Formula; Space group; System; Theory; Remark; Result; experimental value
ordered BeS0.2Te0.8; R3m, #160; +2% biaxial strain in the (10-10) plane; GFN1-xTB (tight binding); -; wavenumber of the lowest-lying optical phonon at the Brillouin zone centre (negative if imaginary) 57.13 cm⁻¹; -
Ag2CdSiS2Se2; Fmm2; -; HSE; -; wavenumber of the lowest-lying optical phonon at the Brillouin zone centre (negative if imaginary) 37.32 cm⁻¹; -
delta-Pd2Al3; P-3m1, #164; -; optB88-vdW; -; wavenumber of the lowest-lying optical phonon at the Brillouin zone centre (negative if imaginary) 128.6 cm⁻¹; -
H4SnP2F2; C2/m, #12; -2% biaxial strain in the (001) plane; r²SCAN+D3(BJ); -; wavenumber of the lowest-lying optical phonon at the Brillouin zone centre (negative if imaginary) 62.17 cm⁻¹; -
CaZn3O4; R3m, #160; -; PET-MAD-S 1.6 (machine-learned potential); -; wavenumber of the lowest-lying optical phonon at the Brillouin zone centre (negative if imaginary) 28.56 cm⁻¹; -
SrRu2GeAs; I4mm; +3% biaxial strain in the (001) plane, other dimensions held; GGA-PBEsol; -; wavenumber of the lowest-lying optical phonon at the Brillouin zone centre (negative if imaginary) 103.9 cm⁻¹; -
LuScIn4S8; C2/m, #12; -; PET-MAD-S 1.6 (machine-learned potential); -; wavenumber of the lowest-lying optical phonon at the Brillouin zone centre (negative if imaginary) 50.02 cm⁻¹; -
Ta8Al; I4/mmm; +0.5% biaxial strain in the (001) plane; GGA-PBEsol; -; wavenumber of the lowest-lying optical phonon at the Brillouin zone centre (negative if imaginary) 59.35 cm⁻¹; -
WAg3; Pmmm, #47; -; PET-OMAD-S (machine-learned potential); -; wavenumber of the lowest-lying optical phonon at the Brillouin zone centre (negative if imaginary) 56.94 cm⁻¹; -
LuSc2InN4; I4/mmm, #139; -; GGA-PBEsol; -; "wavenumber of the lowest-lying optical phonon at the Brillouin zone centre (negative if imaginary) 149.2 cm⁻¹; Tr(κ_L)/3 at 300 K 12.89 W/(m K); phonon thermal conductivity κ_ph in the plane normal to c at 300 K 13.70 W/(m K); c-axis lattice thermal conductivity at 300 K 11.28 W/(m K); orientation-averaged phonon thermal conductivity at 300 K for isotopically pure material 12.90 W/(m K)"; -
TaNiCo4; F-43m, #216; -; r²SCAN; -; wavenumber of the lowest-lying optical phonon at the Brillouin zone centre (negative if imaginary) 94.18 cm⁻¹; -
LaAg2Al2; I4/mmm, #139; -; PET-OMAD-S (machine-learned potential); doubtful: it relaxed to a cell whose proportions differ from the given one's by over 8%; wavenumber of the lowest-lying optical phonon at the Brillouin zone centre (negative if imaginary) 84.06 cm⁻¹; -
PtNi3O6; R3; +1% biaxial strain in the (0001) plane; MACE-MPA-0 (machine-learned potential); -; wavenumber of the lowest-lying optical phonon at the Brillouin zone centre (negative if imaginary) 153.3 cm⁻¹; -
ordered AlP0.4As0.6; I-4m2, #119; at 6 GPa; r²SCAN; -; "wavenumber of the lowest-lying optical phonon at the Brillouin zone centre (negative if imaginary) 79.04 cm⁻¹; mean high-frequency relative permittivity 7.717; static refractive index n(0) averaged over directions 2.778"; -
Zr2PdGe; P4/mmm; -; GGA-PBEsol; -; wavenumber of the lowest-lying optical phonon at the Brillouin zone centre (negative if imaginary) 96.25 cm⁻¹; -
MgTe; Fm-3m; +4.5% biaxial strain in the (111) plane; r²SCAN; -; wavenumber of the lowest-lying optical phonon at the Brillouin zone centre (negative if imaginary) 102.3 cm⁻¹; -
RbAgH3; I4/mmm, #139; -; PET-OMat-S (machine-learned potential); -; wavenumber of the lowest-lying optical phonon at the Brillouin zone centre (negative if imaginary) 49.71 cm⁻¹; -
WMoIrPt; Pmmm, #47; -; HSE; -; wavenumber of the lowest-lying optical phonon at the Brillouin zone centre (negative if imaginary) 85.14 cm⁻¹; -
W8NbMo; P-1, #2; -1.5% biaxial strain in the (001) plane; r²SCAN; -; wavenumber of the lowest-lying optical phonon at the Brillouin zone centre (negative if imaginary) 140.6 cm⁻¹; -
Sr5Te3SSe; Cm, #8; -; GGA-PBEsol; -; wavenumber of the lowest-lying optical phonon at the Brillouin zone centre (negative if imaginary) 54.63 cm⁻¹; -
RbScO2; I-42d; -; MACE-MPA-0 (machine-learned potential); -; wavenumber of the lowest-lying optical phonon at the Brillouin zone centre (negative if imaginary) 50.83 cm⁻¹; -
ZnSiN2; P3m1, #156; -; GGA-PBEsol; -; wavenumber of the lowest-lying optical phonon at the Brillouin zone centre (negative if imaginary) 162.7 cm⁻¹; -
Fe2AlSi; P4/mmm, #123; -1.2% biaxial strain in the (100) plane; r²SCAN; -; wavenumber of the lowest-lying optical phonon at the Brillouin zone centre (negative if imaginary) 226.8 cm⁻¹; -
RbN3; R-3m, #166; -; WC; -; wavenumber of the lowest-lying optical phonon at the Brillouin zone centre (negative if imaginary) 118.5 cm⁻¹; -
AuInS2; P-4m2, #115; -; PET-OMat-S (machine-learned potential); -; wavenumber of the lowest-lying optical phonon at the Brillouin zone centre (negative if imaginary) -33.23 cm⁻¹; -
CsZn4P2As; P4/mmm, #123; -; GGA-PBEsol; doubtful: two programs disagree under PBEsol; wavenumber of the lowest-lying optical phonon at the Brillouin zone centre (negative if imaginary) 22.46 cm⁻¹; -
ordered Ba0.5Sr0.5F; R-3m, #166; +1.5% biaxial strain in the (0001) plane; PET-MAD-S 1.6 (machine-learned potential); -; wavenumber of the lowest-lying optical phonon at the Brillouin zone centre (negative if imaginary) 76.28 cm⁻¹; -
wurtzite ZnS; -; -; GGA-PBEsol; -; "wavenumber of the lowest-lying optical phonon at the Brillouin zone centre (negative if imaginary) 69.08 cm⁻¹; Tr(κ_L)/3 at 300 K 41.24 W/(m K); phonon thermal conductivity κ_ph in the plane normal to c at 300 K 41.22 W/(m K); c-axis lattice thermal conductivity at 300 K 41.28 W/(m K); orientation-averaged phonon thermal conductivity at 300 K for isotopically pure material 46.98 W/(m K)"; "ZnS (phase not stated): thermal conductivity = 27 W/(m K) (grade ZnS(m)); ZnS (wurtzite, P63mc): thermal conductivity = 27 W/(m K) (in the basal plane); ZnS (zincblende, F-43m): thermal conductivity = 0.26 W/(cm K) (300 K)"
In3Al2P2Sb3; R3m; -; GAM; -; wavenumber of the lowest-lying optical phonon at the Brillouin zone centre (negative if imaginary) 32.67 cm⁻¹; -
KAuSe2; P4/mbm, #127; -; r²SCAN; -; "wavenumber of the lowest-lying optical phonon at the Brillouin zone centre (negative if imaginary) 20.50 cm⁻¹; Tr(κ_L)/3 at 300 K 2.718 W/(m K); phonon thermal conductivity κ_ph in the plane normal to c at 300 K 0.628 W/(m K); c-axis lattice thermal conductivity at 300 K 6.899 W/(m K); orientation-averaged phonon thermal conductivity at 300 K for isotopically pure material 2.745 W/(m K)"; -
Mn3Ge; Fm-3m, #225; -; HISS; -; wavenumber of the lowest-lying optical phonon at the Brillouin zone centre (negative if imaginary) 128.3 cm⁻¹; -
CaSnO3; C2/m, #12; -; GGA-PBEsol; -; "wavenumber of the lowest-lying optical phonon at the Brillouin zone centre (negative if imaginary) 63.72 cm⁻¹; mean high-frequency relative permittivity 3.931; static refractive index n(0) averaged over directions 1.983"; -